Q: What does r²SCAN give for interstitial O near the interface of amorphous Al2O3 on amorphous InGa3Zn2O8 (6.4 Å into the amorphous InGa3Zn2O8 from interface 2, bonded to 1 O at charge +2, bonded to 1 Ga + 2 In + 1 Zn at charge -2) (remark: one site in one model; the glass itself may hold the carrier; the same calculation in HSE06 missed its lab check)?
A: The ε(+2/+1) − E_VBM, a-InGa3Zn2O8 is 0.18 eV.

Task: estimate the PBEsol + Boltzmann transport with a constant mean free path result for B2 TiOs (DFT-r2SCAN optimised crystal structure) (remark: the same calculation in r2SCAN missed its lab check).
Answer: 1/(e·abs(mean RH)) at 295 K 2.17 ×10²² cm⁻³ and μH/λ at 295 K (mean free path λ in nm) 1.51 cm²/Vs

Task: estimate the DD-RSH-CAM + a hydrogenic model with r²SCAN's band mass result for a H atom occupying an O lattice site (HO) in alpha-tin monoxide (remark: an unsure finite-size correction; the host's gap may be too wide; this method missed its lab check).
Answer: (0/+1) level relative to the valence band maximum 0.49 eV and (0/+1) level's depth below the conduction band minimum 0.01 eV

Q: What does LAK on r²SCAN geometries give for an O atom (bonded to 2 Ga and 2 Zn; 2.82 Å from the defect) at interstitial H (charge +1; as a hydroxyl; nearest metals Ga at 2.5 Å, Zn at 2.5 Å, Zn at 2.7 Å, Ga at 2.7 Å and Ga at 2.8 Å) in amorphous InGaZnO4 (remark: such values missed their lab check; a learned potential made the glass; includes a lasting rearrangement of the glass)?
A: The ¹⁷O quadrupole coupling C_Q (eQV_zz/h) is 4.05 MHz.

Task: estimate the r²SCAN+rVV10 result for Mo(CO)6 adsorbed on bare Co(0001) (coverage 1.19 per nm², intact) (remark: at best metastable, as a reacted form is lower in r2SCAN+rVV10).
Answer: slab deformation energy 0.40 eV, adsorbate contribution to the deformation energy 3.10 eV, interaction energy (E_int) of the distorted fragments, adsorbate and surface -5.97 eV and E_ads,nl (nonlocal dispersion part of the adsorption energy) -0.99 eV

Task: estimate the harmonic transition-state theory on r²SCAN+rVV10//rev-vdW-DF2 result for transfer of the cyclo-CH2CHCHCHCHCH ligand from the Ru adatom of Ru(cyclo-CH2CHCHCHCHCH)* to the Ru(10-15) surface (remark: the same calculation in rev-vdW-DF2 missed its lab check on barriers; DFT didn't follow the whole path).
Answer: log10(kf/s⁻¹) at 200 °C 0.2, log10(kf/s⁻¹) at 300 °C 2.4, log10(kf/s⁻¹) at 400 °C 3.9 and log10 of the site-normalized backward rate constant in s⁻¹ at unit coverages, 300 °C 2.1

Q: What does RPBE//rev-vdW-DF2 give for O/CoAl(110) adlayer system with atomic O on the mixed Al/Co termination (0.91 nm² surface supercell) (remark: not checked against measurements; the surface itself rearranges; at best metastable in rev-vdW-DF2; lies above a mixture of thinner and denser layers in rev-vdW-DF2)?
A: The integral formation energy per adsorbate at 14.3 nm⁻², referred to gaseous O2 is -2.63 eV.

Q: What does HISS give for an O vacancy in amorphous In-Ga-Zn oxide (In:Ga:Zn = 1:1:2) (162-atom sample no. 4, Fermi level at the conduction band minimum, against ½O2) (remark: a learned potential made the glass; not checked against measurements; corrected for the glass's own relaxation)?
A: The formation plus migration energy for long-range diffusion, from the lowest-energy site, charge state +2 is 4.72 eV.

Q: What does r²SCAN give for an O atom (bonded to 1 Ga and 3 Zn; 2.97 Å from the defect) at an O vacancy holding one H (charge +1; as H on metal; the missing O was bonded to 1 Ga and 3 Zn; nearest metals Zn at 1.8 Å, Zn at 1.9 Å, Zn at 2.3 Å, Ga at 2.8 Å and Zn at 3.3 Å) in In-Ga-Zn oxide (amorphous, 1:3:6 metal atomic ratio) (remark: not checked against measurements; a learned potential made the glass; without the cell's charged background, about 0.2 eV higher per unit of positive charge; with the core hole its sign may differ)?
A: The O 1s binding energy shift in the initial-state approximation, relative to the O mean in the pristine film is 0.41 eV and the ΔEB(O 1s, initial state) with respect to the same site in the defect-free cell is 0.22 eV.

Q: What does r²SCAN+rVV10 give for the band of the symmetric B-H stretch of BH2 bonded to two Ge (one mode per cell) at the reacting site after the step BH3(g) + H* → BH2* + H2(g) (at a surface Ge atom next to Ge) on H:Si(001)-2×1 (2.4 nm² supercell) (remark: the product may have lower forms)?
A: The harmonic frequency ω is 2500 cm⁻¹, the anharmonic vibrational frequency in the Morse approximation is 2397 cm⁻¹ and the harmonic wavenumber after deuteration (H → D) is 1806 cm⁻¹.

Q: What does ωB97M-V/SMD//B3LYP-D4 give for Ge–Si bond cleavage in GeH2(SiH3)-SiH3 (a cluster model of SiGe) by HCl in aqueous solution (3 additional explicit water molecules, 1 M preassociated etchant, direct pathway without adduct formation) (remark: this method missed its lab check)?
A: The complexation free energy at 25 °C (reactant complex minus separated reactants) is 30.6 kJ/mol, the Gibbs energy of activation Δ‡G at 25 °C referenced to the separated reactants (Ge–Cl bond making, Ge–Si bond breaking, hydrogen transfer) is 152.5 kJ/mol and the relative free energy of the product complex (PC) at 25 °C, with the sum of the isolated reactants set to zero is -2.8 kJ/mol.

Q: What does B2GP-PLYP-D3(BJ)//ωB97X-D3(BJ) give for dissociative electron ionisation of an isolated ZnBr molecule (products: Zn, Br⁺, 2 e⁻) (remark: not checked against measurements)?
A: The Eth (thermochemical, 0 K) is 13.30 eV.

Task: estimate the r²SCAN with spin–orbit coupling result for NbPt3 (Pmmn) (r2SCAN structure, axes a < c < b).
Answer: Sharvin conductance per unit area through the (111) plane 0.447 ×10¹⁵ S/m²

Task: estimate the r²SCAN+rVV10 result for wurtzite Al0.75Sc0.25N with La on 8.33% of the cation sites ((0001) film at +3% biaxial strain, one quasi-random Al32Sc12La4N48 cell, single domain) (remark: not checked against measurements).
Answer: piezoelectric coefficient e33 3.12 C/m2, piezoelectric coefficient e31 -0.61 C/m2, piezoelectric coefficient e15 -0.25 C/m2 and substrate-clamped piezoelectric coefficient (e31,f) -2.68 C/m2

Task: estimate the ωB97X-D3(BJ) result for the gas-phase protolysis Ru(EtCp)2 + HCl → Ru(EtCp)Cl + EtCpH (EtCpH: 1-ethylcyclopentadiene).
Answer: r_Ru–Cl (new bond in product 1) 2.26 angstrom, Ru–Cl Mayer bond order in the first product (new bond) 0.87, charge on Ru in the first product from Hirshfeld population analysis 0.32 e, newly formed H–C bond distance in product 2 1.11 angstrom and Mayer's bond order for the new hydrogen-carbon bond in the second-listed product 0.92

Q: What does PBE0-D3(BJ)//ωB97X-D3(BJ) give for the gas-phase reaction HfI4 + Si(OSiH3)3 → HfI3 + SiI(OSiH3)3 (second reactant: a molecular model of an E′ centre, which is a threefold Si with an unpaired electron; surface modeled: silica) (remark: not checked against measurements; strong spin-orbit coupling is left out)?
A: The enthalpy change from reactants to products at 298 K is 9.9 kJ/mol.

Q: What does LDA give for wz-GaN:Ca,Hf with 16.7% Ca and 16.7% Hf as percentages of all cation sites (cell relaxed to zero stress, single Ga32Ca8Hf8N48 SQS, all units switched together via the layered hexagonal phase) (remark: the same calculation in r2SCAN+rVV10 missed its lab check; real films switch at far lower fields)?
A: The forward-switching intrinsic Ec, from the steepest gradient of the energy–polarization path is 20.6 MV/cm and the Ec,int from the path's maximum slope, backward direction is 20.8 MV/cm.

Task: estimate the HSE06-D3(BJ)//r²SCAN+rVV10 result for GeH4 adsorbed on amorphous Si3N4 with 4.3 NH2 and 4.3 NH per nm² (1.16 nm² cell) (remark: not checked against measurements; one patch of a glass that a learned potential made; the slab has a lower form).
Answer: molecular E_ads, negative for exothermic adsorption -0.45 eV

Task: estimate the rev-vdW-DF2//r²SCAN+rVV10 result for the reaction O-H* + Ru(EtCp)2 → O-Ru(EtCp)* + EtCpH (Ru(EtCp)2 = bis(ethylcyclopentadienyl)ruthenium) at a full inhibitor layer of aniline (bound by aniline + OH* → C6H6N* + H2O; 2.7 per nm²), less one molecule per cell, on amorphous TiO2 with 4.1 OH per nm² (1.46 nm² cell) (remark: not checked against measurements; one patch of a glass that a learned potential made).
Answer: energy change of reaction from isolated reactants to adsorbed products -0.28 eV

Q: What does r²SCAN-D4//ωB97X-D3(BJ) give for the ZrCl(NH2)⁺ + Cl + 2e⁻ channel in electron ionization of gaseous ZrCl2(NH2) (remark: not checked against measurements)?
A: The Eth (thermochemical, 0 K) is 11.97 eV.

Q: What does a collision-limit estimate on PBE0-D3(BJ) give for the gas-phase reaction NbCl5 → NbCl4 + Cl (remark: not checked against measurements)?
A: The log10 of an upper bound on the high-pressure rate constant in s⁻¹ at 200 °C is -13.5, the log10 of an upper bound on the high-pressure rate constant in s⁻¹ at 300 °C is -8.1 and the log10 of an upper bound on the high-pressure rate constant in s⁻¹ at 400 °C is -4.4.

Task: estimate the RPBE on r²SCAN+rVV10 geometries result for one Pt atom on free-standing monolayer 1H-WSe2 with two Se vacancies, one in each face and as close as they can be (remark: not checked against measurements; the saddle is unconfirmed; assumes that the spin changes freely; leaving the opening costs more).
Answer: penetration barrier through the sheet from the landing site 2.33 eV

Task: estimate the HSE06 result for an Au atom occupying a Mo lattice site (AuMo) in molybdenite (molybdenum disulfide) (P63/mmc) (μi = μi(pure element) for every species) (remark: a lower state may be missing; a hybrid suits this metal reservoir poorly; not checked against measurements).
Answer: formation energy E_f of the defect with charge -2 for a Fermi level at the top of the valence band 9.37 eV

Task: estimate the CCSD(T)//ωB97X-D3(BJ) result for gaseous BH2(iPr) (name: isopropylborane).
Answer: vertical ionization potential 10.89 eV and adiabatic ionization energy 9.62 eV

Q: What does optB86b-vdW give for a WS2 monolayer on a polar CuGaP2Se6 monolayer (2×2 WS2 overlayer on the face opposite Cu of a 1×1 polar layer strained to match it, polarization directed away from the overlayer) (remark: not checked against measurements)?
A: The valence band edge Ev relative to the vacuum above the top surface is -5.839 eV and the vacuum-aligned CBM (top-side vacuum reference) is -4.940 eV.

Q: What does ωB97M-V//ωB97X-D3(BJ) give for gaseous Hf(OiPr)⁺ (cation of: isopropoxohafnium)?
A: The 2S+1 (ground state) is 1.

Q: What does scalar-relativistic PBE0 give for the isolated neutral Ti–Tl diatomic system (lowest-lying state found, classical elastic scattering, repulsive part of the interaction, vs. relative kinetic energy) (remark: not checked against measurements)?
A: The σMT(E = 100 eV) is 4.80 Å², the σMT(E = 300 eV) is 2.94 Å², the σMT(E = 1000 eV) is 1.61 Å² and the σMT(E = 3000 eV) is 0.861 Å².

Q: What does optB88-vdW//r²SCAN+rVV10 give for tricarbonyl(trimethylenemethane)ruthenium adsorbed on a full inhibitor layer of acetic acid (bound by AcOH + OH* → C2H3O2* + H2O; 0.7 per nm²) on methylated amorphous SiO2 with 2.8 Si-CH3/nm² and 1.4 OH/nm² (model of SiOCH) (1.45 nm² surface unit cell) (remark: not checked against measurements; one patch of a glass that a learned potential made; the slab may have a lower form)?
A: The molecular E_ads, negative for exothermic adsorption is -0.68 eV.

Q: What does PW6B95-D3(BJ)//ωB97X-D3(BJ) give for the gas-phase protolysis Rh(CH2CHCH2)(CO)2 + HCOOH → Rh(HCOO)(CO)2 + CH3CHCH2 (remark: the same calculation in ωB97M-V missed its lab check on activation energies; part of the path wasn't followed, so the barrier may be higher)?
A: The activation enthalpy ΔH‡ at 298 K for the singlet pathway from isolated reactants is 69.6 kJ/mol.

Q: What does r²SCAN+rVV10 give for one Ar atom in a-SiBCN containing 8 at.% H (Si28B24N54C8H10 cell) (remark: not checked against measurements; the glass is a bond-switching model; in some cells counted from a lower form of the glass)?
A: The activation energy for diffusion, from the most stable site to the top of the easiest path through the glass (median of 5 cells) is 1.81 eV and the ZPVE-corrected diffusion energy barrier (top of the easiest percolation path through the glass, lowest-energy site taken as zero, median over 5 cells) is 1.82 eV.

Task: estimate the r²SCAN-D4//ωB97X-D3(BJ) result for the dissociative attachment process e + WSF3 → S + WF3⁻ in the gas phase (remark: not checked against measurements).
Answer: Eth (thermochemical, 0 K) 4.16 eV

Task: estimate the r²SCAN+rVV10 result for polar orthorhombic (Pca2_1) HfO2, Gd on 6.25% of cation sites, Si on 3.12% of cation sites, compensating O vacancies on 1.56% of O sites (unstressed, one Hf29Gd2SiO63 SQS, uniform polarization inversion, polar → tetragonal → reversed polar) (remark: not checked against measurements).
Answer: energy barrier for polarization reversal 55.0 meV per formula unit, energy offset of the reversed-polarization state from the starting state, without dopant migration 36.7 meV per formula unit and spontaneous polarisation along c, taken as half the switched charge 45.2 μC/cm²